monoclinic GdTaO4(010) covered by monoclinic Zn2V2O7(110) | r²SCAN+rVV10 | ideal work of separation: 1.85 J m-2 | shortest interatomic distance across the interface: 2.01 Å | interface dipole Δ: -0.0291 eV
orthorhombic SrSi6N8(100) covered by tetragonal ZnSb2O6(100) | r²SCAN+rVV10 | ideal work of separation: 3.60 J m-2 | shortest interatomic distance across the interface: 1.66 Å | interface dipole Δ: 0.336 eV
orthorhombic LaInO3(100) covered by orthorhombic SrHfO3(001) | r²SCAN+rVV10 | ideal work of separation: 2.92 J m-2 | shortest interatomic distance across the interface: 2.08 Å | interface dipole Δ: -0.0174 eV
Pnma SrNbO3(010) on Fm-3m Ag(100) | r²SCAN+rVV10 | ideal work of separation: 1.35 J m-2 | shortest interatomic distance across the interface: 2.52 Å | contact potential difference V_CPD: -2.27 eV
I4mm BaSrTi2O6(100) [perovskite (110)] on Pbam Bi2Al4O9(100), fit 3 | r²SCAN+rVV10 | ideal work of separation: 0.242 J m-2 | shortest interatomic distance across the interface: 2.56 Å
hexagonal SrIn2P2(0001) covered by cubic CdS(111)A, coincidence cell 2 | r²SCAN+rVV10 | ideal work of separation: 1.18 J m-2 | shortest interatomic distance across the interface: 2.59 Å | interface dipole Δ: 0.592 eV
hexagonal Nb5N6(0001) covered by cubic Al(111) | r²SCAN+rVV10 | ideal work of separation: 1.93 J m-2 | shortest interatomic distance across the interface: 2.75 Å | contact potential difference V_CPD: 0.690 eV
tetragonal TaTe4(100) covered by cubic Pt(111), coincidence cell 2 | r²SCAN+rVV10 | ideal work of separation: 1.64 J m-2 | shortest interatomic distance across the interface: 2.54 Å | contact potential difference V_CPD: 0.979 eV
rhombohedral MoS2(0001) covered by hexagonal C(0001) | r²SCAN+rVV10 (remark: this method failed a lab check: work of separation) | ideal work of separation: 0.374 J m-2
hexagonal MoTe2(0001) covered by rhombohedral RbIO3(11-20) | r²SCAN+rVV10 | ideal work of separation: 0.276 J m-2 | shortest interatomic distance across the interface: 3.12 Å | interface dipole Δ: -0.0237 eV
tetragonal YSi2(103) covered by rhombohedral NiS(10-11) | r²SCAN+rVV10 | ideal work of separation: 1.60 J m-2 | shortest interatomic distance across the interface: 2.17 Å | contact potential difference V_CPD: 1.15 eV
tetragonal SnO2(100) covered by hexagonal BeO(11-20) | r²SCAN+rVV10 | ideal work of separation: 0.793 J m-2 | shortest interatomic distance across the interface: 1.71 Å | interface dipole Δ: -0.401 eV
cubic Cu(100) covered by cubic ScB12(100), coincidence cell 3 | r²SCAN+rVV10 | ideal work of separation: 2.81 J m-2 | shortest interatomic distance across the interface: 2.00 Å | contact potential difference V_CPD: 0.424 eV
stack of two CdI2 monolayers | r²SCAN+rVV10 | W_sep: 0.193 J m-2 | shear stiffness K_s: 8.25 GPa/nm | vertical separation Δz from the lower layer's top atom to the upper layer's bottom atom: 3.47 Å
cubic BaSnO3(100) covered by hexagonal CuAlO2(10-10) | r²SCAN+rVV10 | ideal work of separation: 1.18 J m-2 | shortest interatomic distance across the interface: 1.99 Å | interface dipole Δ: 1.20 eV
tetragonal CoPt(101) covered by cubic LuMg(111) | r²SCAN+rVV10 | ideal work of separation: 4.07 J m-2 | shortest interatomic distance across the interface: 2.63 Å | contact potential difference V_CPD: -2.10 eV
monoclinic Cu6Sn5(001) covered by cubic SrPd2(100) | r²SCAN+rVV10 | ideal work of separation: 2.36 J m-2 | shortest interatomic distance across the interface: 2.43 Å | contact potential difference V_CPD: -0.630 eV
orthorhombic Ag3PS4(110) covered by hexagonal ZnO(10-10) | r²SCAN+rVV10 | ideal work of separation: 0.752 J m-2 | shortest interatomic distance across the interface: 2.23 Å | interface dipole Δ: -0.104 eV
cubic Li2Te(111) covered by cubic MgSe(100) | r²SCAN+rVV10 | ideal work of separation: 0.490 J m-2 | shortest interatomic distance across the interface: 2.54 Å | interface dipole Δ: 0.316 eV
cubic PtP2(100) covered by cubic PtAs2(100) | r²SCAN+rVV10 | ideal work of separation: 3.39 J m-2 | shortest interatomic distance across the interface: 2.41 Å | interface dipole Δ: -0.0846 eV
cubic Ge(111) covered by monoclinic MgWO4(010) | r²SCAN+rVV10 | ideal work of separation: 0.355 J m-2 | shortest interatomic distance across the interface: 2.14 Å | interface dipole Δ: -0.519 eV
tetragonal SnO2(100) covered by orthorhombic PrScO3(100), coincidence cell 2 | r²SCAN+rVV10 | ideal work of separation: 2.29 J m-2 | shortest interatomic distance across the interface: 2.01 Å | interface dipole Δ: -1.48 eV
tetragonal Rb2CaH4(001) covered by orthorhombic CaB2O4(101) | r²SCAN+rVV10 | ideal work of separation: 0.584 J m-2 | shortest interatomic distance across the interface: 1.38 Å | interface dipole Δ: 1.83 eV
tetragonal CuGaSe2(110) covered by tetragonal K2HgO2(001) | r²SCAN+rVV10 | ideal work of separation: 0.202 J m-2 | shortest interatomic distance across the interface: 3.06 Å | interface dipole Δ: -1.05 eV
P63/mmc NiAs(10-10) on Pm-3n Nb3Pt(110) | r²SCAN+rVV10 | ideal work of separation: 3.60 J m-2 | shortest interatomic distance across the interface: 2.56 Å | contact potential difference V_CPD: 0.991 eV
triclinic HfZrO4(001) [baddeleyite (001)] covered by cubic NaF(100) | r²SCAN+rVV10 | ideal work of separation: 0.739 J m-2 | shortest interatomic distance across the interface: 2.04 Å | interface dipole Δ: -2.24 eV
hexagonal WS2(0001) covered by tetragonal MgAs4(100) | r²SCAN+rVV10 | ideal work of separation: 0.242 J m-2 | shortest interatomic distance across the interface: 2.62 Å | interface dipole Δ: 0.0390 eV
cubic Si(110) covered by cubic Mg2Si(111), coincidence cell 2 | r²SCAN+rVV10 | ideal work of separation: 1.08 J m-2 | shortest interatomic distance across the interface: 2.55 Å | interface dipole Δ: -2.09 eV
hexagonal MoS2(0001) covered by monoclinic NbSb2(10-1) | r²SCAN+rVV10 (remark: this method failed a lab check: work of separation) | ideal work of separation: 0.311 J m-2
HfO2(100) (Pca2_1) covered by hexagonal Na3As(10-11) | r²SCAN+rVV10 | ideal work of separation: 0.703 J m-2 | shortest interatomic distance across the interface: 2.32 Å | interface dipole Δ: -1.56 eV
orthorhombic La2TiO5(100) covered by cubic ScSe(100) | r²SCAN+rVV10 (remark: this method failed a lab check: work of separation) | ideal work of separation: 1.52 J m-2
stack of two Nb2PdTe6 monolayers | r²SCAN+rVV10 (remark: this method failed a lab check: work of separation) | W_sep: 0.363 J m-2